Computed values

Within PBEsol, LaY2IrO7 [Cmcm, No. 63] (remark: doubtful: the cell and its end members may not have kept one structure) is found to have an energy of mixing from La3IrO7 and Y3IrO7 in the Cmcm structure of -24.77 meV/atom.